First-principles data

Formula; Space group; Method; Result; experiment
NbFe₃Sr₃Si₂O₁₄; No. 150; r²SCAN+U; "volumetric mass density 4.33 g/cm^3; energy above the lowest-energy combination of other phases 13 meV/atom"; -
InLiS₂; No. 227; r2SCAN meta-GGA; "volumetric mass density 4.11 g/cm^3; energy above the lowest-energy combination of other phases 39 meV/atom; cohesive energy 3.57 eV atom⁻¹"; InLiS2 (Pna21): density = 3.44 g/cm³ (single crystal, annealed, rose-coloured)
B82-AlZr₂; -; r2SCAN meta-GGA; "volumetric mass density 5.64 g/cm^3; cohesive energy 5.38 eV atom⁻¹; Fermi-level density of states 0.845 per eV per atom"; AlZr2 (phase not stated): density = 5.654 g/cm³ (X-ray density)
AlGaTb; No. 187; r2SCAN meta-GGA; "volumetric mass density 6.89 g/cm^3; energy above the lowest-energy combination of other phases 21 meV/atom; Fermi-level density of states 0.35 per eV per atom"; -
PbBa₂TlO₆; No. 53; r²SCAN+rVV10; "volumetric mass density 8.31 g/cm^3; cohesive energy 4.48 eV atom⁻¹; Fermi-level density of states 0.277 per eV per atom"; -
Be₂SiTe₄; No. 121; r²SCAN+rVV10; "volumetric mass density 4.78 g/cm^3; energy above the lowest-energy combination of other phases 140 meV/atom; cohesive energy 3.39 eV atom⁻¹"; -
Ga2AlN3; Imm2; r2SCAN meta-GGA; "volumetric mass density 5.22 g/cm^3; energy above the lowest-energy combination of other phases 13 meV/atom; cohesive energy 4.91 eV atom⁻¹"; -
RbNa2As; Fm-3m; r²SCAN+rVV10; "volumetric mass density 3.32 g/cm^3; energy above the lowest-energy combination of other phases 31 meV/atom; cohesive energy 2.02 eV atom⁻¹"; -